Computed values

DFT-r2SCAN gives KCs4F5 (I4) (remark: doubtful) a harmonic mean of the directional hole effective masses of 2.081 m₀.
r²SCAN+SOC predicts that Y2TeSe (R3m) (uniaxial strain ∥ [11-20]: -0.75%) has a density of states N(E) averaged over approximately E_F ± 0.2 eV of 0.181 states/eV per atom.
PBEsol+D3 gives GaInPSb (P3m1) (shear strain of +6.75% between the [0001] and [1-100] directions) an energy relative to the unstrained structure of 8.442 meV/atom and a τ_shear of 1.489 GPa.
DFT-r2SCAN gives B4CO4 (I-4) a lattice constant a of 5.707 angstrom, a c-axis length of 3.695 angstrom, a mass density of 3.291 g/cm3, a mean NN distance of 1.504 angstrom, a shortest B–neighbor distance in the first coordination shell of 1.497 angstrom and a maximum distance from B to its first-shell neighbors of 1.562 angstrom.
PET-OMat-S (machine-learned potential) gives PbSiS4 (I-4) a minimum optical phonon frequency ω_min at the Γ point (imaginary modes negative) of 71.91 cm-1, a lattice thermal conductivity at room temperature, averaged over x, y and z of 2.804 W/m-K, a basal-plane (⊥ c) lattice thermal conductivity at room temperature of 2.785 W/m-K, a c-axis lattice thermal conductivity at room temperature of 2.841 W/m-K and a mean phonon thermal conductivity κ_ph at room temperature, excluding phonon-isotope scattering of 2.812 W/m-K.
DFT-PBEsol gives Zn2Au3 (Immm) (at the lattice parameters of Au3Cu2) a mean NN distance of 2.644 angstrom and an average of the 14 shortest interatomic distances from the Zn site of 2.855 angstrom.
DFT-PBEsol predicts that NaKHgTe (F-43m) has a harmonic mean of the directional hole effective masses of 0.421 m₀, a G_H of 9.59 GPa, a Young's modulus (Voigt–Reuss–Hill average) of 24.82 GPa, a single-crystal elastic constant C11 of 35.66 GPa and a single-crystal elastic constant C12 of 12.43 GPa.
DFT-PBEsol predicts that Zn3BeTe4 (P-43m) has an atomic volume of 26.4 Å^3/atom.
PBEsol+D3(BJ) gives InBiSb2O6 (Pc) (remark: doubtful: it includes the strain energy of another functional's geometry) an energy relative to the composition-weighted average of BiSbO3 and InSbO3 in their Pna21 forms of 24.19 meV/atom.
HSEsol predicts that RbCrF6 (R-3) (-3.6% biaxial strain in the (0001) plane, other dimensions held) has a minimum optical phonon frequency ω_min at the Γ point (imaginary modes negative) of -206.3 cm-1.
PET-OMAD-S+D3(BJ) (machine-learned potential) predicts that Cu4Na2K2TeSe3 (Cm) has an atomic volume of 20.8 Å^3/atom.
DFT-PBEsol gives Ag2B2TeS2Se (C2) ((001)-plane biaxial strain: +3.6%, cell clamped out of plane) (remark: without LO-TO splitting) a highest Γ-point phonon frequency of 619 cm-1.